Computed values

When La2NiSi (space group Amm2) is calculated with r2SCAN meta-GGA, the magnetic moment is 0.0 μ_B/atom.
When SrLu2O4 (space group Pnma) is calculated with r2SCAN meta-GGA, the magnetic moment is 0.0 μ_B/atom.
When CdInPSe (space group R3m) is calculated with r2SCAN meta-GGA, the magnetic moment is 0.0 μ_B/atom.
When Bi4Te5S (space group Cm) is calculated with r2SCAN+rVV10, the magnetic moment is 0.0 μ_B/atom.